compound; space group; system; theory; remark; result
Zr5VRu4; P4/mmm; (110) surface, 9.1 Å film; r2SCAN; doubtful; net magnetic moment μ 0.03 μB/atom
tetragonal SrPt2Zn4; P42/mnm; (100) slab, 11.5 Å thick film; r2SCAN; -; surface formation energy 1.32 J/m²
tetragonal Sc4PdGa3; P4/mmm; (110) slab, 4.7 Å thick film; PBEsol; -; mean density of states in a window of roughly ±0.2 eV centred on EF 1.136 states/eV per atom
trigonal Hf3TiBi2P2; P3m1; (11-20) slab, 7.5 Å thick film; HSE06; -; calculated band gap 0.00 eV
monoclinic silver metaborate; C2/m; Zn dopant on a B site, site fraction 1/8; r2SCAN; -; substitutional energy 4.85 eV
cubic calcium metasilicate perovskite; -; W dopant on a Ca site, site fraction 1/8; HSE06; -; "calculated widest band gap in the vicinity of the Fermi level 2.763 eV; calculated energy of the lowest unoccupied state relative to the highest occupied state 1.619 eV; M_tot per cell 4 μB; maximum local spin moment 3.140 μB"
monoclinic In2Ga3AlSb6; Pm; neutral Ga monovacancy (site 2 of 3), 24-atom supercell, referenced to the pure elements; LDA; doubtful: it includes the strain energy of another functional's geometry; energy of formation 2.28 eV
orthorhombic perovskite scandium aluminate; -; Hf dopant on an Al site, site fraction 1/8; HSE06; -; substitutional energy 2.29 eV
In2B2PAs3; Cm; -; r2SCAN; -; minimum interatomic distance 2.064 Å
TaMoSi; Ima2; (010) surface, 9.0 Å film; HISS; -; electron work function 3.83 eV
trigonal Sc2Hf3N4; P-3m1; -; SG4; -; mean density of states in a window of roughly ±0.2 eV centred on EF 0.336 states/eV per atom
Zr3NbN4; R-3m; (11-20) surface, 6.4 Å film; HSE06; -; calculated band gap 0.00 eV
W2C; P-31m; Na substituting for W, 1 in 18; r2SCAN+SOC; -; substitutional energy 1.46 eV
tetragonal Tl2WBr6; I4/m; -; r2SCAN; -; heat of formation -0.83 eV/atom
HgSnBi2; -; film with its surfaces parallel to the (11-20) planes, ~9 Å thick ({110} of the parent cubic lattice), outermost Hg replaced by Mg; HISS; -; electron work function 4.31 eV
BaHfS3; R-3c; -; HSE06; -; me* 0.33 m_0